| crystal | space group | system | functional | result |
|---|---|---|---|---|
| Ti4PdAg | Cmmm | - | WC | density of states within about 0.2 eV of the Fermi energy 0.595 states/eV per atom |
| TaCo2Sb2 | P-3m1 | - | MS0 | density of states within about 0.2 eV of the Fermi energy 0.765 states/eV per atom |
| In2Al2NSb3 | P3m1 | - | PBEsol | density of states within about 0.2 eV of the Fermi energy 0.164 states/eV per atom; G_Hill 20.72 GPa; E_VRH 55.21 GPa; elastic constant C11 78.06 GPa; elastic constant C12 43.14 GPa; elastic constant C13 35.92 GPa |
| NbTiB4 | P6/mmm | using the ZrTiB4 cell parameters | HSEsol+SOC | density of states within about 0.2 eV of the Fermi energy 0.227 states/eV per atom |
| TaIrPdNi | I-4m2 | - | PBEsol | density of states within about 0.2 eV of the Fermi energy 0.689 states/eV per atom; average band velocity magnitude at EF 3.230 10⁵ m/s; G_Hill 115.1 GPa; E_VRH 302.8 GPa; elastic constant C11 360.0 GPa; elastic constant C12 223.3 GPa |
| Zr4CuZn | P4/mmm | - | PBEsol | density of states within about 0.2 eV of the Fermi energy 0.907 states/eV per atom; G_Hill 38.94 GPa; E_VRH 104.8 GPa; elastic constant C11 164.0 GPa; elastic constant C12 72.27 GPa; elastic constant C13 103.2 GPa |
| MnFe2ZnN | P4/mmm | - | r2SCAN | density of states within about 0.2 eV of the Fermi energy 0.463 states/eV per atom; spin polarization near the Fermi level -66.66 %; maximum site-projected spin moment 3.222 Bohr magnetons |
| Mg2ScSn | P4/mmm | +1.2% biaxial strain in the (001) plane | SG4 | density of states within about 0.2 eV of the Fermi energy 0.383 states/eV per atom; average band velocity magnitude at EF 6.335 10⁵ m/s; elastic strain energy 2.665 meV atom⁻¹; half-trace of the in-plane stress tensor (compression negative) 1.648 GPa |
| FrNiH | Cmcm | using the FrPdH cell parameters | optB88-vdW | density of states within about 0.2 eV of the Fermi energy 0.704 states/eV per atom |
| ordered HfCuSiAs0.5P0.5 | P4mm | - | HSE06 | density of states within about 0.2 eV of the Fermi energy 0.104 states/eV per atom; G_Hill 91.50 GPa; E_VRH 225.4 GPa; elastic constant C11 271.7 GPa; elastic constant C12 91.76 GPa; elastic constant C13 85.63 GPa |
| HfV3N4 | Pmm2 | - | LDA | density of states within about 0.2 eV of the Fermi energy 0.542 states/eV per atom |
| La2AuSi | Amm2 | - | N12 | density of states within about 0.2 eV of the Fermi energy 1.024 states/eV per atom; average band velocity magnitude at EF 2.075 10⁵ m/s |
| HfPd3 | Pm-3m | - | SCAN | density of states within about 0.2 eV of the Fermi energy 0.156 states/eV per atom; average band velocity magnitude at EF 4.011 10⁵ m/s |
| ScIrSn | F-43m | - | HSE06 | density of states within about 0.2 eV of the Fermi energy 0.826 states/eV per atom; average band velocity magnitude at EF 4.709 10⁵ m/s |
| MnGaAl2 | I4/mmm | - | HSE06 | density of states within about 0.2 eV of the Fermi energy 0.385 states/eV per atom; spin polarization near the Fermi level -21.44 %; maximum site-projected spin moment 4.047 Bohr magnetons |
| chromium(III) phosphide | Cmcm | - | TM | density of states within about 0.2 eV of the Fermi energy 0.913 states/eV per atom; average band velocity magnitude at EF 2.507 10⁵ m/s |
| PdNiGe2Si2 | R-3m | - | LDA | density of states within about 0.2 eV of the Fermi energy 0.354 states/eV per atom |
| Zr3MoAu2 | P4/mmm | - | LDA | density of states within about 0.2 eV of the Fermi energy 0.925 states/eV per atom |
| Ta4Mo5 | P-3m1 | - | HSE06 | density of states within about 0.2 eV of the Fermi energy 0.497 states/eV per atom |
| Ni6InSb | P-6m2 | - | OFR2 | density of states within about 0.2 eV of the Fermi energy 0.708 states/eV per atom |
| TiNbMoZn | P4mm | -2% strain applied along the [001] axis | r2SCAN+rVV10 | density of states within about 0.2 eV of the Fermi energy 0.777 states/eV per atom; average band velocity magnitude at EF 3.012 10⁵ m/s; elastic strain energy 3.408 meV atom⁻¹; uniaxial stress (tension positive) -3.678 GPa |
| Ti4AuC2S | P-6m2 | using the V4AuC2S cell parameters | LDA | density of states within about 0.2 eV of the Fermi energy 0.561 states/eV per atom |
| Ra2HgSeO6 | Fm-3m | - | MGGAC | density of states within about 0.2 eV of the Fermi energy 0.417 states/eV per atom |
| In4GeS3 | I4/mmm | +2% strain applied along the [100] axis | optB86b-vdW | density of states within about 0.2 eV of the Fermi energy 0.256 states/eV per atom |
| In3B2NP4 | R3m | - | HSE06 | density of states within about 0.2 eV of the Fermi energy 0.034 states/eV per atom |
| CSi3 | P-6m2 | - | r2SCAN+SOC | density of states within about 0.2 eV of the Fermi energy 0.132 states/eV per atom |
| RhPt3 | Pm-3m | - | PBEsol | density of states within about 0.2 eV of the Fermi energy 1.794 states/eV per atom |
| CaNiBN | P4/nmm | - | LDA | density of states within about 0.2 eV of the Fermi energy 0.144 states/eV per atom |
| B4AlSb3As2 | Imm2 | - | TASK | density of states within about 0.2 eV of the Fermi energy 0.052 states/eV per atom |
| Hf2VMo2 | R-3m | +1.2% strain applied along the [11-20] axis | vdW-DF3-opt2 | density of states within about 0.2 eV of the Fermi energy 1.118 states/eV per atom |
| Nb4C3 | C2/m | - | r2SCAN | density of states within about 0.2 eV of the Fermi energy 0.386 states/eV per atom |
| AlTi5 | P-6m2 | under an applied pressure of 10 GPa | PBEsol | density of states within about 0.2 eV of the Fermi energy 0.916 states/eV per atom |